Computed values

Bi3O12SbW2 (P1) was studied in r²SCAN, where its lattice thermal conductivity along the most conductive direction at 300 K (BTE, r2SCAN) equals 1.64 W/(m·K).
Within r²SCAN+rVV10, RbAgCl4 (C2/c) is found to have a net spin moment of 0.00 Bohr magnetons per atom.